At the DFT-HSE06 level, TlYZr3S8 (R-3m) shows a calculated minimum direct energy gap of 1.54 eV.